* fergusonite NbYO4 [C2/c], (010)-oriented surface, 5.5 Å film: PBEsol ionization potential 7.11 eV
* InGaSe2 [R3m], sheet, 2 layers: PBE+D3(BJ) (remark: doubtful) ionization potential 5.74 eV
* GaInNAs [R3m], (11-20)-oriented surface, 7.4 Å film: r²SCAN ionization potential 4.77 eV
* Sn2SeTe [R-3m], (11-20)-oriented surface, 4.3 Å film: PBEsol ionization potential 4.77 eV
* orthorhombic ZnSb, (010)-oriented surface, 7.7 Å film: PBE ionization potential 4.44 eV
* SnPbSSe [R3m], (11-20)-oriented surface, 8.4 Å film: HSEsol ionization potential 4.81 eV
* In2NP, (100)-oriented film, about 8 Å thick (on the ordered crystal's own axes), with Sb for the outermost P: PBEsol ionization potential 5.07 eV
* Sn4PbSe5 [I4/mmm], (100)-oriented surface, 8.5 Å film: HSE03 ionization potential 4.71 eV
* rutile-type SiO2, (001)-oriented surface, 8.0 Å film: PBEsol ionization potential 6.77 eV [measured: SiO2 (amorphous): ionisation energy 9.4 eV]
* ZrHfSe4 [I-4m2], (100)-oriented surface, 7.9 Å film: PBEsol ionization potential 5.44 eV
* BiRbO2 [C2/c], (001)-oriented surface, 7.6 Å film: PBE ionization potential 4.36 eV
* orthorhombic BaBr2, (001)-oriented surface, 14.8 Å film: r²SCAN ionization potential 6.60 eV
* GaIn4As2Sb3 [Cm], (010)-oriented surface, 8.9 Å film: HSE06 ionization potential 5.07 eV
* Zn2MgO3, (010)-oriented film, about 15 Å thick ({110} on the underlying cubic axes): r²SCAN ionization potential 6.33 eV
* Hg2SSe [P3m1], (11-20)-oriented surface, 6.4 Å film: PBEsol ionization potential 5.66 eV
* GeSiN2O [P2_1], (100)-oriented surface, 4.8 Å film: PBE0@PBE ionization potential 8.22 eV
* monoclinic WZnO4, (001)-oriented surface, 7.4 Å film: PBEsol ionization potential 7.60 eV
* KF [Fm-3m], (001) surface, 5.3 Å film: LDA ionization potential 6.36 eV [measured: KF (Fm-3m): ionisation energy 10.44 eV (photoelectric threshold)]
* corundum-type In2O3 [R-3c], (0001)-oriented surface, 9.7 Å film: PBEsol ionization potential 6.59 eV [measured: In2O3 (Ia-3): ionisation energy 8.15 eV]
* InCuO2 [R3m], (11-20)-oriented surface, 7.0 Å film: PBE ionization potential 4.61 eV
* WMoO6 [Pmc21], sheet, 2 layers: rev-vdW-DF2 (remark: doubtful) ionization potential 9.02 eV
* PtS2 [P-3m1], 2D slab, 2 layers: PBE ionization potential 5.49 eV
* In3PAsSb [Imm2], (010) surface, 8.9 Å film: PBEsol ionization potential 4.71 eV
* chalcopyrite CuGaSe2 [I-42d], (110) surface, 7.8 Å film: LDA ionization potential 5.33 eV